Compound	Space group	System	Method	Remark	Result	measured
zircon-type ZrSiO4	-	-	PBE0	-	calculated least direct gap 7.56 eV; density 4.66 g/cm³; energy above competing phases -22 meV/atom	density 4.56 g/cm³ (tetragonal, 293 K)
PtMg2O4	No. 95	-	r2SCAN+rVV10	-	net moment 0.00 μB/atom	-
Sc8As4S3	No. 12	-	r2SCAN	-	volume 20.1 Å³/atom	-
Au2InGaO4	P-3m1	temperature: 600, bands: hse06, doping: 21	Boltzmann transport at a constant relaxation time (r2SCAN's bands fitted to HSE06's, with spin-orbit coupling)	-	peak power factor with holes at 600 K for 10 fs 90.5 μW/(cm K²); peak power factor with holes at 600 K for 10 fs along the best axis 128.7 μW/(cm K²); ratio of the best axis's peak power factor with holes at 600 K to the worst axis's at that doping 9.1	-
ullmannite-type IrSbSe	-	-	r2SCAN+D4	-	net moment 0.00 μB/atom	-
Zn3Ag4	No. 139	-	r2SCAN	-	volume 15.8 Å³/atom	-
Mg2CdO3	Immm	(001) surface	r2SCAN+rVV10	-	surface energy 1.00 J/m2	-
GaBeCuSe3	No. 8	-	an optimally tuned hybrid with spin-orbit coupling	-	calculated band gap 1.99 eV	-
wolframite-type scandium tantalate	-	-	the Bethe-Salpeter equation for an X-ray absorption spectrum (on r2SCAN's bands)	at one of O's 2 sites	cross-section at the first peak of the O K edge by the Bethe-Salpeter equation 1.82 Mb	-
minrecordite (CaZnC2O6)	-	-	HSE06	-	calculated band gap 6.12 eV	-
Cu4MnSe4	P-43m	-	r2SCAN	-	net moment 0.00 μB/atom	-
1T-tin diselenide	No. 164	temperature: 600, carriers: holes, doping: 19	r2SCAN's bands with HSE06+D3's correction to the gap (with spin-orbit coupling)	-	calculated band gap with spin-orbit coupling 1.08 eV	SnSe2 (CdI2 type, P-3m1): band gap 1.03 eV (single crystal, 77 K, indirect, forbidden transitions, phonon energy ignored, optical absorption edge)